Computed values

## monoclinic Mo5Ta in C2/m, monoclinic
r²SCAN results
average distance from the Ta site to its 8 nearest neighbors: 2.761 Å